crystal & space group & system & theory & result \\
\hline
V4Co4SnSi3 & P-43m & - & DFT (PBE) & ΔHf -0.42 eV per atom \\
Ga4PAs3 & Pc & - & PET-OMAD-S (machine-learned potential) & total energy with respect to the Pmm2-ordered phase -0.093 meV atom⁻¹ \\
ordered Si0.5Ge0.5 & P-6m2 & under biaxial strain of -1% in the (10-10) plane & MACE-MPA-0 (machine-learned potential) & V/N 21.6 Å³ per atom \\
Cs3CuF5 & P4/mbm & - & PBEsol+U & magnetic moment per atom 0.11 μB/atom \\